Calculated properties

r²SCAN gives Th2AuAl3 (P6/mmm) a mass density of 8.75 g/cm^3, a formation energy with respect to competing phases of 1 meV atom⁻¹, a cohesive energy Ec of 4.94 eV/atom and a density of states at the Fermi level of 0.73 per eV per atom. r²SCAN+rVV10 predicts that LaPaSe4 (P2/m, no. 10) has an E_f of -1.8 eV/atom.